adsorbate-free (111) surface of CoSi2 with Si/Co/Si as its top three atomic layers, C atom (bonded to H and 2 C, and to Si and Co of the surface) of intact adsorbed NiCp2, θ = 0.91 nm⁻² by PBEsol ΔSCF on r2SCAN+rVV10 geometries (remark: not checked against measurements; partly dissociated, with a bond stretched by over 18%) -> E_B(C 1s) + Φ(adsorbate-free surface) − E_B(C 1s of C bonded to 4 H in gas-phase CH4) -1.09 eV
amorphous Ga-Zn oxide (Ga:Zn = 1:2), O atom (neighbours Ga at 1.91 Å (which has 4 O), Zn at 2.01 Å (3 O), Zn at 2.01 Å (4 O), Zn at 2.01 Å (4 O); 2.94 Å from the defect) at an O vacancy holding one H (charge +1; as H on metal; the missing O was bonded to 1 Ga and 3 Zn; nearest metals Zn at 1.7 Å, Zn at 2.3 Å, Zn at 2.5 Å, Zn at 2.6 Å and Ga at 3.3 Å) by LAK ΔSCF on r2SCAN geometries (remark: not checked against measurements; a learned potential made the glass; includes a lasting rearrangement of the glass; without the cell's charged background, about 0.2 eV higher per unit of positive charge) -> XPS chemical shift ΔE_b of the O 1s level relative to its mean in the defect-free film 0.18 eV
amorphous indium zinc oxide with an atomic In:Zn ratio of 1:1, O atom (bonded to 2 In and 2 Zn; 2.97 Å from the defect) at an O vacancy holding one H (charge +1; as H on metal; the missing O was bonded to 2 In and 2 Zn; nearest metals Zn at 1.9 Å, In at 2.1 Å, In at 2.2 Å, Zn at 2.3 Å and Zn at 3.0 Å) by LAK on r2SCAN geometries (remark: such values missed their lab check; a learned potential made the glass) -> C_Q(¹⁷O) -1.57 MHz
amorphous gallium zinc oxide with an atomic Ga:Zn ratio of 5:1, Ga atom (with a share of the trapped electrons; neighbours O at 1.87, 1.99 and 2.01 Å; nearest metal Ga at 2.53 Å; 1.18 Å from the defect) at an O vacancy with one H 2.0 Å away (charge -1; as H on metal; the missing O was bonded to 3 Ga; the metals nearest to the vacant site are Ga at 1.2 Å, Ga at 1.5 Å, Ga at 2.9 Å, Ga at 3.3 Å and Ga at 3.5 Å) by LAK on r2SCAN geometries (remark: such values missed their lab check; a learned potential made the glass; metals trap two of the electrons; includes a lasting rearrangement of the glass) -> ⁷¹Ga C_Q 30.2 MHz, quadrupole asymmetry parameter η 0.82